First-principles data

crystal & symmetry & case & functional & calculated VBM–CBM gap [eV] & observed \\
\hline
anatase TiO2 & I41/amd & - & DFT-HSE06 & 3.64 & band gap = 3.2 eV (anatase, bulk) \\
orthorhombic CdMgS$_{2}$ & Cmmm & - & DFT-HSE06 & 3.31 & - \\
tetragonal Ru$_{2}$Al$_{2}$CaSr$_{3}$O$_{12}$ & P4$_{2}$/nnm & - & DFT-HSE06 & 1.88 & - \\
orthorhombic MgSrH$_{4}$ & Cmc2$_{1}$ & - & DFT-HSE06 & 3.70 & - \\
orthorhombic Y$_{2}$SrBaS$_{5}$ & Pnnm & - & DFT-r2SCAN & 2.37 & - \\
tetragonal Sc$_{4}$Si & P-42$_{1}$c & - & DFT-r2SCAN & 0.00 & - \\
monoclinic Nb$_{4}$Ta$_{19}$CrS$_{16}$ & Pm & - & r²SCAN+rVV10 & 0.00 & - \\
monoclinic Bi$_{2}$O$_{5}$ & C2/c & spin-paired calculation & r²SCAN+rVV10 & 0.00 & - \\